DFT results

With r2SCAN+rVV10, we obtain for KSi₂N₃ (C2) (non-spin-polarized) a mean atomic volume of 13 A^3/atom.